Computed values

formula	space group	method	remark	energy of mixing from Zr3Ni4Bi2Sb2 and Zr3Ni4As2Sb2 in the I-42m structure [meV/atom]
orthorhombic BiNi₄Zr₃AsSb₂	I222, no. 23	LDA	doubtful: it includes the strain energy of another functional's geometry	11.06